Computed values

r2SCAN+U shifted to the HSE06 gap predicts that monoclinic Ca2AlVO5 (space group Cm, no. 8) has a refractive index at 589 nm (along b) of 1.83, a refractive index at 589 nm (perpendicular to the ab plane) of 1.98 and a refractive index at 589 nm (along a) of 2.40.